compound  space group  case  method  remark  result
amorphous multicomponent oxide with In, Ga and Zn cations in a mole ratio of 1:2:1  -  O atom (neighbours Ga at 1.85 Å (which has 4 O), Zn at 1.92 Å (4 O), In at 2.06 Å (4 O); 3.04 Å from the defect) at an O vacancy holding one H (charge +1; as H on metal; the missing O was bonded to 1 In, 1 Ga and 1 Zn; nearest metals Zn at 2.0 Å, Ga at 2.0 Å, In at 2.9 Å, Ga at 3.1 Å and Ga at 3.2 Å)  DFT-r2SCAN  such values missed their lab check; a learned potential made the glass  ¹⁷O C_Q 5.87 MHz; quadrupole asymmetry parameter η 0.61
amorphous In2O3  -  In atom (with a share of the trapped electrons; neighbours O at 2.07, 2.19 and 2.27 Å; nearest metal In at 3.05 Å; 4.07 Å from the defect) at interstitial H (charge -1; as a hydroxyl; nearest metals In at 2.6 Å, In at 2.7 Å, In at 2.8 Å, In at 2.8 Å and In at 2.9 Å)  LAK ΔSCF on r2SCAN geometries  not checked against measurements; a learned potential made the glass; metals trap two of the electrons, and in HSE06 such forms are almost never as stable as charge +1; includes a lasting rearrangement of the glass; without the cell's charged background, about 0.2 eV higher per unit of positive charge  EB(In 3d) − ⟨EB(In 3d, defect-free film)⟩ -0.19 eV
the reaction Ni(tmeda)Cl2* + Al* → Ni(tmeda)Cl* + AlCl* on Al/Ni-terminated NiAl(110) precovered with 12.2 Al per nm²  -  1.64 nm² cell, tmeda: tetramethylethylenediamine  RPBE//rev-vdW-DF2  an adsorbed state may be short-lived; it may split as it lands; the surface itself rearranges  ETS − EIS, with the reactants adsorbed separately as the initial state 0.45 eV
bare monoclinic HfO2(001)  -  surface Hf atom (bonded to 5 O, and to O and F of the adsorbate; 1.2 Å below the adsorbate-free surface's top heavy atom) beside reacted hexafluoroacetylacetone (enol) (split into C5HF6O2 (on Hf and O) and H (on O)), coverage 0.95 per nm²  r2SCAN+rVV10  the surface is metastable, as it has a lower form; other products may be lower  length of the shortest hafnium–oxygen bond 1.99 Å; max. Hf-O bond distance 2.23 Å; hafnium–oxygen bond distance to the adsorbate 2.09 Å; hafnium–fluorine bond distance to the adsorbate 2.43 Å
amorphous oxide of In and Ga in the atomic ratio 1:5  -  Ga atom (bonded to 5 O; to 4 O without the defect; 3.50 Å from the defect) at interstitial H (charge -1; as H on metal; nearest metals Ga at 1.5 Å, In at 2.2 Å, Ga at 2.7 Å, Ga at 3.1 Å and Ga at 3.2 Å)  HSE06 on r2SCAN geometries  such values missed their lab check; a learned potential made the glass; usually not the lowest form at this charge  ⁷¹Ga quadrupolar coupling constant C_Q 18.5 MHz
4H-CSi  P63mc  pair made of O replacing C and Ti replacing Si, 4H polytype, charge -1, spin 1/2, on the hexagonal site of C and the quasi-cubic site of Si, about Cs symmetry, nucleus: Ti with 1 O at 2.04 Å, 3 C at 2.07 to 2.30 Å and 1 Si at 2.61 Å, part of the defect and with the most spin  DD-PBE0 on HSE06 geometries  not checked against measurements  ⁴⁷Ti quadrupolar coupling constant -24.2 MHz
m-O2Zr  -  pair made of Ge replacing Zr and Hf replacing Zr, charge +1, spin 1/2, about C1 symmetry, nucleus: O with 3 Zr at 2.15 to 2.27 Å and 1 Hf at 2.26 Å, 2.52 Å from the atom with the most spin  PBEsol on HSE06 geometries  -  isotropic hyperfine interaction with the oxygen-17 nucleus -4.51 MHz; ¹⁷O anisotropic HFCC A_aniso (A∥ = A_iso + 2A_aniso) -4.89 MHz; ¹⁷O quadrupolar coupling constant CQ -0.62 MHz; spin density integrated over the atom's Voronoi cell 0.029 electrons
association complex formed by TaH3F2 and BH3 in the gas phase before they exchange ligands to yield TaH4F and BH2F  -  multiplicity = 1  ωB97X-D3(BJ)  -  B–F distance (bond formed in the reaction) 3.14 Å; Mayer bond order (MBO) of the B–F bond created during the reaction 0.00
polar orthorhombic (Pca21) ZrO2 with Ce on 6.25% of the cation sites  -  clamped to the polar phase's (111) plane at +1% biaxial strain, in its own lowest orientation, one quasi-random Zr30Ce2O64 cell  DFT (LDA)  not checked against measurements  shortest cell edge in the pseudocubic setting 5.067 Å; intermediate-length cell edge in the pseudocubic setting 5.078 Å; longest edge of the pseudocubic cell 5.248 Å
reaction Si3H8* + F* → SiH3SiH2SiH2* + HF* on Si-terminated IrSi(011) (axes b < a < c) precovered with 5.1 F per nm²  -  supercell area of 1.57 nm²  harmonic transition-state theory on rev-vdW-DF2  this method missed its lab check on clean surfaces' barriers; the barrier may be too high, as the path starts above the reactants' lowest state; the layer rearranges into a higher form than its reference, and a lower one may exist; only an estimate, as no saddle converged; further bonds break past the saddle  log10 of the reverse rate constant in s⁻¹ at 300 °C, per site at unit coverages -5.2
otherwise passivated Si(001)-(2×1):Cl surface  -  reaction SnCl2(g) → SnCl2* (addition to dangling bonds; the Sn atom bridges the two sites) at the two atoms of one dimer (bare Ge and bare Ge), cell area 2.36 nm²  r2SCAN+rVV10  its k-points omit Γ, so the gap may be too wide  theoretical thin-slab Eg including surface states prior to reaction 1.22 eV; theoretical band gap of the thin slab with adsorbed products (surface states included) 1.78 eV
ordered In0.5Al0.5P  P-4m2  Pd replacing In, μi = μi(pure element) for every species  rev-vdW-DF2 with HSE06 band edges  not checked against measurements  formation energy for EF in the middle of the band gap 1.47 eV; preferred defect charge q with the electron chemical potential at mid-gap -1 e
a Ga vacancy with added 2 H near the interface of Al2SiO5 on GaN(0001)  -  3.5 Å into the GaN from interface 1, the Ga face, (0001), of GaN against Al2SiO5  DFT-HSE06  one site in one model; the defect moves or rebonds away from this site; includes a wider rearrangement of the stack; not checked against measurements  binding energy (positive if bound) relative to 2 separate atoms of interstitial H 5.1 Å into the GaN (Fermi level at mid-gap of GaN) 5.98 eV
NTi  Fm-3m  Ga diffusion by exchange with a vacancy, substituting for N, as a complex with a vacant N site  PBEsol on r2SCAN geometries  not checked against measurements  solute–vacancy binding energy (positive = attractive) 0.06 eV
hydroxylated (101) face of α-cristobalite SiO2 with 4.9 OH nm⁻² present as single silanols  -  band of the antisymmetric deformation of CH3 bonded to N (12 modes per cell) at the reacting site before the step O-Mo(NMe2)3* → O-MoH(NMe2)2* + MeN=CH2 (earlier: Mo(NMe2)4 binds at O-H and loses NMe2 as HNMe2), 1.6 nm² surface cell  DFT-PBEsol  such values missed their lab check in r2SCAN+rVV10  mean harmonic wavenumber weighted by IR intensity 1409 cm^-1
ScF3(100) at its fivefold site  -  reaction Sc* + 3 F* + 3 CH3SH(g) → Sc vacancy + Sc(SCH3)3(g) + 3 HF(g) at a top Sc atom (originally bonded to 5 F), 1.62 nm² supercell  rev-vdW-DF2//r2SCAN+rVV10  r2SCAN+rVV10 missed its lab check on which materials etch; includes a rearrangement of the surface; the vacancy's form may be peculiar to r2SCAN+rVV10  overall energy of reaction per atom etched 7.89 eV
SiH3SiHSiH3 adsorbed on Ni-terminated δ-Ni2Si(100) (axes b < a < c) precovered with 5.7 CO per nm²  -  1.05 nm² cell  rev-vdW-DF2  the layer rearranges into a higher form than its reference, and a lower one may exist; an adsorbate has partly split  net atoms-in-molecules (AIM) charge of the adsorbate 0.48 e; ΔWF on adsorption -0.32 eV; ω_max of the adsorbate (harmonic) 2204 cm^-1
H_ad on free-standing ML WSi2N4  -  -  DFT-HSE06  not checked against measurements  neutral-state formation energy with gaseous H2 as the reference phase 1.82 eV
amorphous oxide of In and Zn in the atomic ratio 1:3  -  O atom (bonded to 1 In and 3 Zn; 3.48 Å from the defect) at an O vacancy holding one H (charge -1; as H on metal; the missing O was bonded to 3 In and 1 Zn; nearest metals In at 1.6 Å, In at 2.0 Å, Zn at 2.3 Å, In at 2.7 Å and In at 3.6 Å)  DFT-r2SCAN  not checked against measurements; a learned potential made the glass; it may ionize in a larger cell; metals trap two of the electrons, and in HSE06 such forms are almost never as stable as charge +1; without the cell's charged background, about 0.2 eV higher per unit of positive charge; with the core hole its sign may differ  O 1s binding energy shift without final-state effects, relative to the O average in the defect-free film -0.27 eV; initial-state O 1s core-level binding energy shift relative to the same atom in the defect-free structure -0.07 eV
surface reaction MoO2Br2* → MoO2Br* + Br* on silicon-terminated Mo3Si(110) precovered with 7.4 CH3/nm²  -  supercell area of 1.35 nm²  optB88-vdW//rev-vdW-DF2  the same calculation in rev-vdW-DF2 missed its lab check on clean surfaces' barriers; the layer has a lower arrangement that the search missed; the surface itself rearranges; the layer rearranges into a higher form than its reference, and a lower one may exist  transition-state energy relative to the gas-phase reactant 0.25 eV; coverage-induced shift of the transition-state energy from its clean-surface value, both relative to the gas phase 3.11 eV
wurtzite InN  P63mc  W on In's site, charge +3, no free-carrier scattering, averaged over directions  PBEsol (partly with r2SCAN force constants) + T-matrix and Boltzmann transport  the same calculation in r2SCAN missed its lab check on dopants that give free carriers; the defect's scattering is probably a little low; from a small supercell, whose images affect the defect strongly; the host's gap nearly or wholly closes in this functional  number density of defects degrading the 300 K lattice thermal conductivity by 10% 3.9e+18 cm^-3; number density of defects degrading the 300 K lattice thermal conductivity by 50% 6.8e+19 cm^-3
Si(111), with one OH on each top Si atom  -  ordered monolayer of the aminosilane C8H21NSi (O-H* + R-SiMe2(NMe2) → O-SiMe2R* + HNMe2, R = butyl), 3.13 molecules per nm², 2 per cell  rev-vdW-DF2  this kind of calculation missed its lab check; such tilts were far too large  average inclination of the tails to the substrate normal 12 degrees
lone Ir atom adsorbed on Pt(111) with both in-plane lattice constants expanded by 3%  -  -  transition-state theory on r2SCAN+rVV10 with PBEsol's prefactor  not checked against measurements; functionals disagree on its spin; the slab's magnetism may be an artefact  single-path hopping rate in the most favourable direction at 25 °C 32 s⁻¹; single-path hopping rate in the most favourable direction at 100 °C 5300 s⁻¹; single-path hopping rate in the most favourable direction at 250 °C 1.8e+06 s⁻¹; single-path hopping rate in the most favourable direction at 400 °C 4.6e+07 s⁻¹
As vacancy near the heterointerface of Al0.25Ga0.75As grown pseudomorphically on GaAs(001)  -  3.5 Å from interface 1 on the GaAs side, site with 4 Ga neighbors  DFT-HSE06  one site in one model; this method missed its lab check  effective U for charge state +2 -0.32 eV; effective U for charge state +1 0.98 eV; effective U for charge state 0 -0.15 eV
SiH2I on the Si-terminated PtSi(011) surface (axes b < a < c) with a precoverage of 15.8 Si per nm²  -  supercell area of 1.58 nm²  optB88-vdW//rev-vdW-DF2  the same calculation in rev-vdW-DF2 missed its lab check on clean surfaces; the surface itself rearranges; the layer rearranges into a lower form than its reference; the search may have missed a lower arrangement of the layer  ΔE_form with SiH4, HI and H2 gases as the energy reference -1.87 eV; adsorption energy difference from the bare surface (positive if weaker) -0.06 eV
NZr  Fm-3m  Ge dissolved, chemical-potential range limited by precipitation of the pure elements or by vacancies forming spontaneously, without other compounds as competing phases  optB86b-vdW on r2SCAN geometries  the same calculation in r2SCAN missed its lab check  Q (V_N mechanism, equilibrium, Zr-rich, from the most stable site) 3.27 eV; activation energy for N-vacancy-mediated diffusion at equilibrium under N-rich conditions, referenced to the most stable site 9.38 eV
a single Rh adatom on Os(0001)  -  -  DFT-PBEsol  the same calculation in r2SCAN+rVV10 missed its lab check on barriers  activation energy for adatom hopping along the easiest direction 0.496 eV
gas-phase reaction of HfF4 with Al(N(CH3)2)3 giving Hf(N(CH3)2)F3 and Al(N(CH3)2)2F by ligand exchange  -  -  PBE0-D3(BJ)//ωB97X-D3(BJ)  not checked against measurements  enthalpy of reaction at 298 K -2.4 kJ mol⁻¹
ordered Mg0.5Zn0.5Se  P-4m2  Fe replacing Mg, ordered alloy  DD-RSH-CAM  less sure for a partly filled d or f shell; this method missed its lab check  (+/0) level relative to the valence band maximum 0.95 eV; (+/0) level's depth below the conduction band minimum 2.80 eV
aqueous-phase reaction of OH⁻ with SiH(SiH3)2-SiH3 (Si cluster model) that breaks the Si-Si bond  -  no further explicit solvent waters, etchant at 1 M, associative pathway  PBE0-D3(BJ)/SMD//B3LYP-D4  this method missed its lab check; with so few waters the separated reactants lie too high, so the etchant seems too reactive  Gibbs energy ΔG of the post-reactive complex relative to the reactants at infinite separation (25 °C) -63.8 kJ mol⁻¹
zinc-blende CdTe  F-43m  interstitial Zn  DFT-HSE06  -  dNN(Zn–Te) at q = +2 2.72 Å; dNN(Zn–Cd) at q = 0 2.82 Å
luzonite Ga0.75Al0.25As  -  B replacing As, ordered alloy  DD-RSH-CAM  -  dNN(B–Ga) at q = -1 2.10 Å; boron displacement from the lattice site in the -1 charge state 0.08 Å